| crystal | symmetry | case | functional | result |
|---|---|---|---|---|
| marcasite-type RuAs2 | Pnnm | -0.75% uniaxial strain along [010] | PBE+SOC | strain energy per atom 1.010 meV/atom; uniaxial stress (tension positive) -2.528 GPa |
| epsilon-molybdenum trioxide | - | +1.6% uniaxial strain along [010], other dimensions held | r2SCAN+rVV10 | lowest zone-center optical phonon frequency (negative if imaginary) 99.52 cm^-1 |